Simulation summary

rutile-type silicon dioxide, (101) surface plane, 6.8 Å thick film by BKS (force field) -> surface formation energy 3.65 J/m^2 [measured: SiO2 (amorphous): mean surface energy 0.259 J/m² (296 K, heat of solution)]
PbFCl-type lanthanum oxide chloride, (101) surface plane, 14.2 Å thick film by PET-OMat-S (machine-learned potential) -> surface formation energy 0.73 J/m^2